Simulation summary

We ran PBEsol on the (0001) surface of Nb3S4 in P6_3/m (film thickness 6.7 Å) and found that its density of states within about 0.2 eV of the Fermi level is 0.532 states/eV per atom.
We ran PBE on the (11-20) surface of hexagonal MnSb (film thickness 8.2 Å) and found that its surface energy is 0.90 J/m2.
When the (100) surface of Mg2SnSiN4 in I-4 (11.8 Å film) is calculated with LDA, the electron affinity is 5.44 eV.
We ran PBEsol on N_C in C in Fd-3m (1 in every 54 substituted) (remark: doubtful: it includes the strain energy of another functional's geometry) and found that its substitution energy is 4.07 eV.
We ran revTPSS on Sb_Ge (4-fold site) in SnGe4SiN8 in C2/m (1 in every 8 substituted) (remark: doubtful: it includes the strain energy of another functional's geometry) and found that its substitution energy is 2.03 eV.
We ran PBE on TaW in Cmmm and found that its volume is 17.0 Å³/atom.
When the (11-20) surface of LiNbO3-type LiTaO3 (film thickness 7.8 Å) is calculated with r2SCAN+rVV10, the calculated smallest direct gap is 3.596 eV. Measurements on bulk LiTaO3 (R3c) find a smallest direct gap of 4.9 eV (298 K).
When the (010) surface of Ta2O5 in Cmmm (6.4 Å film) is calculated with MACE-MPA-0 (machine-learned potential), the surface energy is 0.70 J/m2.